formula  symmetry  case  functional  remark  result  expt.
BeP2  C2/c  -  HSE12s  -  calculated max. energy gap near E_F 1.533 eV; calculated E_gap (HOMO-LUMO) 1.533 eV  -
orthorhombic Li4CuNCl2  Immm, No. 71  -  PET-MAD-S 1.6+D3(BJ) (machine-learned potential)  -  V/N 15.3 Å3/atom  -
rhombohedral La2CoCuO6(11-20) surface  R-3, No. 148  slab thickness = 10.9 Å  DFT (r2SCAN)  doubtful  conduction band minimum below the vacuum level 5.26 eV  -
FeNi5  Cmmm  (010) surface, 5.2 Å film  DFT (PBEsol)  -  nearest-neighbor distance averaged over all atoms 2.414 angstrom; film thickness measured between the outermost atomic centers 3.346 angstrom; minimum nearest-neighbour distance 2.414 angstrom  -
Co5Ni2  -  (001) slab, ~11 Å thick ({210} of the parent cubic lattice), outermost Co replaced by Ru  AM05  -  mean density of states in a window of roughly ±0.2 eV centred on E_F 1.238 states/eV per atom; spin polarization near the Fermi level -26.13 %; highest spin moment of any atom 1.630 Bohr magnetons  -
tetragonal Rb2NaLiTe2  P-4m2, No. 115  -  DFT (r2SCAN)  -  calculated max. energy gap near E_F 2.714 eV; calculated E_gap (HOMO-LUMO) 2.714 eV  -
trigonal Nb10Si6C  P-31m, No. 162  -  LDA (VWN)  -  mean density of states in a window of roughly ±0.4 eV centred on E_F 0.483 states/eV per atom  -
rhombohedral barium zirconate (BaZrO3)  R-3c, No. 167  -  hybrid DFT (HSE06)  -  calculated min. direct gap 4.737 eV  BaZrO3 (cubic perovskite, Pm-3m): smallest direct gap = 5.3 eV (Gamma-Gamma)
tetragonal Cu2In5GaP4S4  I-42m, No. 121  -  hybrid DFT (HSE06)  -  calculated band gap 1.19 eV  -
Te  P3121  -  M06-SX  doubtful: it relaxed to a cell whose proportions differ from the given one's by over 8%  calculated max. energy gap near E_F 1.682 eV; calculated E_gap (HOMO-LUMO) 1.682 eV  band gap = 0.33 eV (0 K)
3C-SiC  F-43m  Mg substituting for Si, 1 in 27  DFT (r2SCAN)  -  total spin magnetic moment of the cell 2 Bohr magnetons; highest spin moment of any atom 0.208 Bohr magnetons  -
tetragonal Zr4NiZn3(110) surface  P4/mmm, No. 123  slab thickness = 6.9 Å  HISS  -  mean density of states in a window of roughly ±0.2 eV centred on E_F 0.726 states/eV per atom  -
CuGa2Te4  I-42m  neutral Ga-on-Te antisite, 35-atom cell  DFT (PBEsol)  -  mean density of states in a window of roughly ±0.4 eV centred on E_F 0.361 states/eV per atom  -
monoclinic TaNb3N5  Cm, No. 8  -  DFT (r2SCAN)  -  D_calc 8.684 g cm⁻³; nearest-neighbor distance averaged over all atoms 2.109 angstrom; a 9.718 angstrom; b 4.278 angstrom; unit-cell edge length c 6.877 angstrom; β (conventional cell) 134.9 deg  -
w-boron nitride  P63mc, No. 186  gallium on the boron site, 1-in-36 replacement  DFT (r2SCAN)  -  a 2.564 angstrom; unit-cell edge length c 4.238 angstrom; ⟨d⟩ from the doped site to its 4 NNs 1.792 angstrom; volumetric strain based on volume per atom 2.314 %  -
AuPd2InSn2  -  (10-10) slab, ≈12-Å-thick layer with the outermost Sn substituted by Bi, indices in the ordered crystal's lattice basis  DFT (PBEsol)  -  nearest-neighbor distance averaged over all atoms 2.724 angstrom; vertical height h between the lowest and highest atoms 10.50 angstrom; substituent–host nearest-neighbor distance in the film 2.928 angstrom  -
Ag4Zn3  Cmmm  neutral Ag vacancy (15-fold site), 28-atom cell  r2SCAN+D4  -  mean density of states in a window of roughly ±0.4 eV centred on E_F 0.308 states/eV per atom  -
trigonal Sc3Ir2Ga3  P31m, No. 157  neutral iridium self-interstitial, 24-atom host supercell, chemical potentials taken from the elemental phases  DFT (PBEsol)  -  defect formation enthalpy ΔH_f -1.66 eV  -
trigonal ZrV3Mo2N6  P3m1, No. 156  chromium on the molybdenum site (site 1 of 2), Cr doping level: 16.7%  hybrid DFT (HSE06)  -  mean density of states in a window of roughly ±0.4 eV centred on E_F 0.371 states/eV per atom  -
monoclinic ThTa2O7  C2/m, No. 12  -  DFT (r2SCAN)  -  a 15.49 angstrom; b 3.886 angstrom; unit-cell edge length c 8.352 angstrom  -
B1 indium phosphide  -  arsenic on the phosphorus site, 1-in-27 replacement  GAM  doubtful  mean density of states in a window of roughly ±0.4 eV centred on E_F 0.441 states/eV per atom  -
Sr2Mg4SnGe3  P-4m2  neutral Ge vacancy (5-fold site), 30-atom cell  rev-vdW-DF2  -  mean density of states in a window of roughly ±0.4 eV centred on E_F 0.245 states/eV per atom  -
trigonal TiMo3C2N2  P3m1, No. 156  -  DFT (PBEsol)  -  a 2.870 angstrom; unit-cell edge length c 11.20 angstrom  -
rhombohedral Ag6Cu(11-20) surface  R-3m, No. 166  slab thickness = 5.7 Å  DFT (PBEsol)  -  vacuum work function 4.29 eV  -